When yttrium hafnate pyrochlore (111) is calculated with r²SCAN, the surface energy is 1.07 J/m2.

When MgCdSn$_{2}$As$_{4}$ in I$\bar{4}$, no. 82 is calculated with r2SCAN+rVV10, the bulk modulus is 56 GPa.

When BaAs$_{2}$ in Pc, no. 7 is calculated with r2SCAN+rVV10, the bulk modulus is 38 GPa.

We ran r²SCAN on Ag2HgGeSe3S in Cm and found that its electron-phonon coupling λ with 0.1 holes per atom in r2SCAN is 0.51, its logarithmic mean energy of the phonons that couple with 0.1 holes per atom in r2SCAN is 5.6 meV, its superconducting temperature by anisotropic theory with 0.1 holes per atom in r2SCAN is 0.7 K and its superconducting temperature with 0.1 holes per atom in r2SCAN is 0.7 K.

We ran r2SCAN+rVV10 on Ge$_{4}$TeSe$_{3}$ in Pmn2$_{1}$, no. 31 and found that its energy of formation is -0.13 eV/atom.

We ran r²SCAN on Zr$_{4}$SiC$_{2}$ (0001) in P6$_{3}$/mmc, no. 194 and found that its work function is 4.49 eV.

When NaBaSi in Cmcm, no. 63 is calculated with phonons alone in r2SCAN, at 300 K, the mean free path of electrons at 300 K in r2SCAN, with any correction for spin-orbit coupling is 15.3 nm and the phonon-limited resistivity at 300 K is 23.45 μΩ cm.

When Ti2Ge3Si in C2221 is calculated with linear response in r2SCAN, the electron-phonon coupling λ in r2SCAN, with any correction for spin-orbit coupling is 0.30.